Calculated properties

* Ni-for-Ru substitution at the CSL interface of RuAl(110) and 3C-SiC(111) (Si-terminated), Ru replaced by a solute atom 3.4 Å from the interface, coverage one solute per 1.64 nm², 13 and 20 surface cells matched, relative rotation 16.1°, SiC strained 0.8% and -1.3%: DFT-r2SCAN (remark: not checked against measurements; an idealized interface, with no sites tried inside the SiC) impurity segregation energy with respect to a substitutional lattice site in bulk RuAl (negative if bound) -0.02 eV
* Ta substituting for Ru at the coincidence interface of RuAl(110) with Ti-terminated TiN(111), substituting for Ru 3.3 Å from the interface plane, one solute atom per 1.64 nm², matched at 13:21 surface cells, rotated by 11.3°, TiN strained by 1.7% and -1.2%: DFT-r2SCAN (remark: not checked against measurements; an idealized interface, with no sites tried inside the TiN) impurity segregation energy with respect to a substitutional lattice site in bulk RuAl (negative if bound) 0.21 eV
* silicon substituting for ruthenium at the Σ9 (221)[1-10] symmetric tilt grain boundary in CsCl-type RuAl, solute on the Ru site 1.3 Å away from the interface plane, boundary area of 0.80 nm² per solute atom: DFT-r2SCAN (remark: not checked against measurements) impurity segregation energy with respect to a substitutional lattice site in bulk RuAl (negative if bound) -1.36 eV